Simulation summary

DFT (PBEsol) run on Nb2AsP (Cm), Nb-site Hf (HfNb) (site 3 of 6), 8.33% Hf doping finished: density of states within about 0.4 eV of the Fermi level = 0.398 states/eV per atom